Simulation summary

Calculations on Pt₂HfGa (space group P6₃/mmc, hexagonal) with r²SCAN yield a nearest neighbours (Pt–Ga) of 2.58 Å and a nearest neighbours (Pt–Hf) of 2.83 Å.

Calculations on Hf₂InN (space group R3m, rhombohedral) with r²SCAN yield a nearest neighbours (Hf–N) of 2.23 Å and a nearest neighbours (Hf–In) of 3.08 Å.

Calculations on C₉H₅ClCrO₃ (space group P2₁2₁2₁, orthorhombic) with r2SCAN+rVV10 yield a nearest neighbours (H–C) of 1.08 Å, a nearest neighbours (C–O) of 1.16 Å, a nearest neighbours (C–C) of 1.41 Å, a nearest neighbours (C–Cl) of 1.73 Å and a nearest neighbours (Cr–C) of 1.81 Å.

With r2SCAN+rVV10, we obtain for C₆H₈N₄O₂ (space group P2₁/c, monoclinic) a nearest neighbours (H–N) of 1.02 Å, a nearest neighbours (C–O) of 1.25 Å and a nearest neighbours (C–N) of 1.33 Å.